Computed values

1. ordered CsGaBr1.5Cl1.5 (P1, no. 1): HSE06 (remark: doubtful: it includes the strain energy of another functional's geometry) energy of mixing ΔE_mix (reference states: CsGaCl3 and CsGaBr3, both in space group P-1) -0.142 meV atom⁻¹